Task: estimate the r2SCAN+rVV10 result for monoclinic C₁₂H₈Cl₂N₄Pd in P2₁/c.
Answer: principal EFG component Vzz at the Cl site 18.4 ×10²¹ V/m², electric field gradient asymmetry η at the chlorine nucleus 0.04, absolute value of the nuclear quadrupole coupling constant of chlorine 36.3 MHz and highest Cl NQR frequency 18.2 MHz

Q: What does r²SCAN give for tetragonal MnNi₂InN in P4/mmm?
A: The principal EFG component Vzz at the Mn site is -11.1 ×10²¹ V/m², the electric field gradient asymmetry η at the manganese nucleus is 0.00, the absolute value of the nuclear quadrupole coupling constant of manganese is 88.2 MHz, the highest Mn NQR frequency is 26.5 MHz, the principal EFG component Vzz at the Ni site is 1.35 ×10²¹ V/m² and the electric field gradient asymmetry η at the nickel nucleus is 0.14.

Q: What does r²SCAN give for orthorhombic Li₃AuS₂ in Ibam?
A: The principal EFG component Vzz at the S site is 9.68 ×10²¹ V/m², the electric field gradient asymmetry η at the sulfur nucleus is 0.04, the absolute value of the nuclear quadrupole coupling constant of sulfur is 16.2 MHz and the highest S NQR frequency is 8.12 MHz.

Task: estimate the r2SCAN+rVV10 result for trigonal RbInHfCl₆ in P3̄1c.
Answer: principal EFG component Vzz at the Rb site 2.42 ×10²¹ V/m², electric field gradient asymmetry η at the rubidium nucleus 0.00, absolute value of the nuclear quadrupole coupling constant of rubidium 7.81 MHz, highest Rb NQR frequency 3.90 MHz, principal EFG component Vzz at the In site 2.93 ×10²¹ V/m² and electric field gradient asymmetry η at the indium nucleus 0.00

Q: What does r²SCAN give for cubic V₆AuGa in Pm3̄?
A: The principal EFG component Vzz at the V site is -1.20 ×10²¹ V/m², the electric field gradient asymmetry η at the vanadium nucleus is 0.42, the absolute value of the nuclear quadrupole coupling constant of vanadium is 1.50 MHz, the highest V NQR frequency is 0.317 MHz, the principal EFG component Vzz at the Ga site is 0.89 ×10²¹ V/m² and the electric field gradient asymmetry η at the gallium nucleus is 0.00.

Q: What does r2SCAN+rVV10 give for tetragonal Ba₅Bi₃Cl in I4/mcm?
A: The principal EFG component Vzz at the Cl site is 0.26 ×10²¹ V/m², the electric field gradient asymmetry η at the chlorine nucleus is 0.00, the absolute value of the nuclear quadrupole coupling constant of chlorine is 0.508 MHz and the highest Cl NQR frequency is 0.254 MHz.

Task: estimate the r2SCAN+U result for KNa2CoO4 in I-42m.
Answer: principal EFG component Vzz at the K site 1.12 ×10²¹ V/m², electric field gradient asymmetry η at the potassium nucleus 0.00, absolute value of the nuclear quadrupole coupling constant of potassium 1.64 MHz, highest K NQR frequency 0.819 MHz, principal EFG component Vzz at the Na site 1.60 ×10²¹ V/m² and electric field gradient asymmetry η at the sodium nucleus 0.00

Task: estimate the r2SCAN+rVV10 result for monoclinic C₁₄H₁₂Br₂CoO₆ in C2/c.
Answer: principal EFG component Vzz at the Co site -11.5 ×10²¹ V/m², electric field gradient asymmetry η at the cobalt nucleus 0.81, absolute value of the nuclear quadrupole coupling constant of cobalt 117 MHz, highest Co NQR frequency 23.3 MHz, principal EFG component Vzz at the Br site 74.6 ×10²¹ V/m² and electric field gradient asymmetry η at the bromine nucleus 0.04

Q: What does r²SCAN give for rhombohedral BaSnF₆ in R3̄?
A: The principal EFG component Vzz at the F site is 10.9 ×10²¹ V/m² and the electric field gradient asymmetry η at the fluorine nucleus is 0.31.

Q: What does r²SCAN give for hexagonal YCu₂Sn in P6₃/mmc?
A: The principal EFG component Vzz at the Y site is 1.19 ×10²¹ V/m², the electric field gradient asymmetry η at the yttrium nucleus is 0.00, the principal EFG component Vzz at the Cu site is -1.75 ×10²¹ V/m², the electric field gradient asymmetry η at the copper nucleus is 0.00, the absolute value of the nuclear quadrupole coupling constant of copper is 9.32 MHz and the highest Cu NQR frequency is 4.66 MHz.

Task: estimate the r²SCAN result for monoclinic Cs₂Pt(CN)₄Br₂ in C2/c.
Answer: principal EFG component Vzz at the Cs site -3.96 ×10²¹ V/m², electric field gradient asymmetry η at the cesium nucleus 0.84, absolute value of the nuclear quadrupole coupling constant of cesium 0.329 MHz, highest Cs NQR frequency 0.065 MHz, principal EFG component Vzz at the Br site 67.4 ×10²¹ V/m² and electric field gradient asymmetry η at the bromine nucleus 0.03

Q: What does r²SCAN give for orthorhombic Sr₃Ni₂Ge₃ in Cmcm?
A: The principal EFG component Vzz at the Ni site is -1.15 ×10²¹ V/m², the electric field gradient asymmetry η at the nickel nucleus is 0.03, the absolute value of the nuclear quadrupole coupling constant of nickel is 4.51 MHz and the highest Ni NQR frequency is 2.26 MHz.

Task: estimate the r²SCAN result for SrSc4Zn5 in P4/mmm.
Answer: principal EFG component Vzz at the Sr site -8.60 ×10²¹ V/m², electric field gradient asymmetry η at the strontium nucleus 0.00, absolute value of the nuclear quadrupole coupling constant of strontium 63.4 MHz and highest Sr NQR frequency 10.6 MHz

Task: estimate the r2SCAN+U result for monoclinic Pb₂CdNpO₆ in P2₁/c.
Answer: principal EFG component Vzz at the Pb site -10.8 ×10²¹ V/m², electric field gradient asymmetry η at the lead nucleus 0.10, principal EFG component Vzz at the Cd site 6.87 ×10²¹ V/m² and electric field gradient asymmetry η at the cadmium nucleus 0.73

Task: estimate the r²SCAN result for BaAu7Ge2 in Cmmm.
Answer: principal EFG component Vzz at the Ba site -8.76 ×10²¹ V/m², electric field gradient asymmetry η at the barium nucleus 0.09, absolute value of the nuclear quadrupole coupling constant of barium 50.0 MHz, highest Ba NQR frequency 25.0 MHz, principal EFG component Vzz at the Ge site -2.57 ×10²¹ V/m² and electric field gradient asymmetry η at the germanium nucleus 0.44

Task: estimate the r²SCAN result for LaCe2AcN4 in P2/m.
Answer: principal EFG component Vzz at the La site -9.10 ×10²¹ V/m², electric field gradient asymmetry η at the lanthanum nucleus 0.45, absolute value of the nuclear quadrupole coupling constant of lanthanum 45.3 MHz, highest La NQR frequency 9.52 MHz, principal EFG component Vzz at the Ac site -21.0 ×10²¹ V/m² and electric field gradient asymmetry η at the actinium nucleus 0.54

Task: estimate the r2SCAN+rVV10 result for InAlSb2 in I-42d.
Answer: principal EFG component Vzz at the In site 1.02 ×10²¹ V/m², electric field gradient asymmetry η at the indium nucleus 0.00, absolute value of the nuclear quadrupole coupling constant of indium 19.1 MHz, highest In NQR frequency 3.18 MHz, principal EFG component Vzz at the Al site -0.189 ×10²¹ V/m² and electric field gradient asymmetry η at the aluminum nucleus 0.00

Task: estimate the r²SCAN result for tetragonal La₂Ir₃PdAs₄ in P4̄m2.
Answer: principal EFG component Vzz at the La site 2.25 ×10²¹ V/m², electric field gradient asymmetry η at the lanthanum nucleus 0.01, absolute value of the nuclear quadrupole coupling constant of lanthanum 11.2 MHz and highest La NQR frequency 2.40 MHz

Task: estimate the r²SCAN result for hexagonal Mg₃HfZr in P6₃mc.
Answer: principal EFG component Vzz at the Hf site 8.34 ×10²¹ V/m², electric field gradient asymmetry η at the hafnium nucleus 0.00, absolute value of the nuclear quadrupole coupling constant of hafnium 679 MHz, highest Hf NQR frequency 146 MHz, principal EFG component Vzz at the Zr site -0.80 ×10²¹ V/m² and electric field gradient asymmetry η at the zirconium nucleus 0.00

Task: estimate the r²SCAN result for orthorhombic BaLaInO₄ in Pca2₁.
Answer: principal EFG component Vzz at the Ba site -12.9 ×10²¹ V/m², electric field gradient asymmetry η at the barium nucleus 0.44, absolute value of the nuclear quadrupole coupling constant of barium 73.7 MHz, highest Ba NQR frequency 38.0 MHz, principal EFG component Vzz at the La site 14.0 ×10²¹ V/m² and electric field gradient asymmetry η at the lanthanum nucleus 0.80

Task: estimate the r²SCAN result for Y3CoGe7 in Amm2.
Answer: principal EFG component Vzz at the Co site 1.52 ×10²¹ V/m², electric field gradient asymmetry η at the cobalt nucleus 0.54, absolute value of the nuclear quadrupole coupling constant of cobalt 15.4 MHz and highest Co NQR frequency 3.20 MHz

Task: estimate the r2SCAN+rVV10 result for monoclinic Zn₂(O₂)F₄ in C2/m.
Answer: principal EFG component Vzz at the Zn site 3.91 ×10²¹ V/m², electric field gradient asymmetry η at the zinc nucleus 0.03, absolute value of the nuclear quadrupole coupling constant of zinc 11.5 MHz, highest Zn NQR frequency 3.46 MHz, principal EFG component Vzz at the O site 14.3 ×10²¹ V/m² and electric field gradient asymmetry η at the oxygen nucleus 0.02

Q: What does r2SCAN+rVV10 give for trigonal HgInSeI in P3m1?
A: The principal EFG component Vzz at the In site is -11.0 ×10²¹ V/m², the electric field gradient asymmetry η at the indium nucleus is 0.00, the absolute value of the nuclear quadrupole coupling constant of indium is 205 MHz, the highest In NQR frequency is 34.2 MHz, the principal EFG component Vzz at the Se site is -11.6 ×10²¹ V/m² and the electric field gradient asymmetry η at the selenium nucleus is 0.00.

Task: estimate the r²SCAN result for Ba2HgZnO2Se2 in P3m1.
Answer: principal EFG component Vzz at the Zn site -8.28 ×10²¹ V/m², electric field gradient asymmetry η at the zinc nucleus 0.00, absolute value of the nuclear quadrupole coupling constant of zinc 24.4 MHz and highest Zn NQR frequency 7.33 MHz

Task: estimate the r2SCAN+rVV10 result for monoclinic CeAgCl₆ in C2/m.
Answer: principal EFG component Vzz at the Ag site -5.14 ×10²¹ V/m² and electric field gradient asymmetry η at the silver nucleus 0.19

Q: What does r²SCAN give for trigonal LaHfTaO₆ in P3̄1c?
A: The principal EFG component Vzz at the La site is -2.03 ×10²¹ V/m², the electric field gradient asymmetry η at the lanthanum nucleus is 0.00, the absolute value of the nuclear quadrupole coupling constant of lanthanum is 10.1 MHz, the highest La NQR frequency is 2.16 MHz, the principal EFG component Vzz at the Hf site is 10.8 ×10²¹ V/m² and the electric field gradient asymmetry η at the hafnium nucleus is 0.00.

Q: What does r2SCAN+rVV10 give for monoclinic C₈H₁₂Cu₂O₈P₂ in P2₁/c?
A: The principal EFG component Vzz at the Cu site is -12.9 ×10²¹ V/m², the electric field gradient asymmetry η at the copper nucleus is 0.36, the absolute value of the nuclear quadrupole coupling constant of copper is 68.9 MHz, the highest Cu NQR frequency is 35.2 MHz, the principal EFG component Vzz at the P site is -2.39 ×10²¹ V/m² and the electric field gradient asymmetry η at the phosphorus nucleus is 0.02.

Task: estimate the r²SCAN result for Hf2RuZn in P4/mmm.
Answer: principal EFG component Vzz at the Hf site -20.0 ×10²¹ V/m², electric field gradient asymmetry η at the hafnium nucleus 0.79, absolute value of the nuclear quadrupole coupling constant of hafnium 1626 MHz, highest Hf NQR frequency 325 MHz, principal EFG component Vzz at the Ru site 1.70 ×10²¹ V/m² and electric field gradient asymmetry η at the ruthenium nucleus 0.00

Task: estimate the r2SCAN+U result for orthorhombic Ba₇Mn₈V₂O₁₀F₂₃ in Cmmm.
Answer: principal EFG component Vzz at the V site -2.48 ×10²¹ V/m², electric field gradient asymmetry η at the vanadium nucleus 0.49, absolute value of the nuclear quadrupole coupling constant of vanadium 3.12 MHz and highest V NQR frequency 0.651 MHz

Task: estimate the r²SCAN result for hexagonal CaY₂Ga₆ in P6/mmm.
Answer: principal EFG component Vzz at the Ga site 1.78 ×10²¹ V/m², electric field gradient asymmetry η at the gallium nucleus 0.14, absolute value of the nuclear quadrupole coupling constant of gallium 7.34 MHz and highest Ga NQR frequency 3.68 MHz

Q: What does r²SCAN give for V5FeSi2 in P-4m2?
A: The principal EFG component Vzz at the Fe site is 1.49 ×10²¹ V/m², the electric field gradient asymmetry η at the iron nucleus is 0.00, the principal EFG component Vzz at the Si site is -1.12 ×10²¹ V/m² and the electric field gradient asymmetry η at the silicon nucleus is 0.99.

Q: What does r2SCAN+rVV10 give for C11H15N3O4S in P-1?
A: The principal EFG component Vzz at the S site is 2.04 ×10²¹ V/m², the electric field gradient asymmetry η at the sulfur nucleus is 0.74, the absolute value of the nuclear quadrupole coupling constant of sulfur is 3.42 MHz and the highest S NQR frequency is 1.86 MHz.